Calculated properties

When HgMg3S2Se2 in Cmm2 is calculated with PET-OMat-S (machine-learned potential), the cell volume per atom is 25.9 A^3/atom.
When Ga3InSSe3 in P3m1, no. 156 is calculated with PBE+D4, the reciprocal of the direction-averaged inverse hole effective mass is 0.206 m_0.
When Ge3S4Sn in Pm, no. 6 is calculated with rev-vdW-DF2, the cell volume per atom is 21.8 A^3/atom.
We ran DFT (PBEsol) on C7GeSi7Sn in P3m1, no. 156 (-0.5% uniaxial strain along [0001]) and found that its mean transverse strain ε_trans is 0.093 %.
We ran MEAM (force field) on Cu3Au-type Cu3Pd (-4.5% biaxial strain in the (001) plane, other dimensions held) and found that its strain energy Es is 59.24 meV atom⁻¹ and its mean in-plane normal stress in the tension-positive convention is -19.73 GPa.
When Ge2PdPt3Si2 in Pm, no. 6 (+1.6% uniaxial strain along [001]) is calculated with r2SCAN meta-GGA, the longest Ge bond length in the first coordination shell is 2.947 Å and the mean transverse strain ε_trans is -0.538 %.
We ran optB88-vdW on AgCoY2 in P4/mmm, no. 123 and found that its cell volume per atom is 20.9 A^3/atom.
When HfO8Zr3 in Pmmm, no. 47 is calculated with DFT (PBEsol), the me* is 0.79 m_0.